First-principles data

1. C in place of one Si atom in the top plane of the Si/Ti-terminated C54-TiSi2(131) surface, lattice constants ordered a < b < c, carbon displaced from the site upon relaxation: rev-vdW-DF2 perpendicular height of carbon measured from the outermost atoms of the clean surface -0.51 Å, C displacement from the ideal lattice site 0.88 Å, C–Si nearest-neighbour distance 2.06 Å, C–Ti nearest-neighbour distance 2.09 Å, Bader charge on C -1.77 e, maximum host-atom displacement 0.29 Å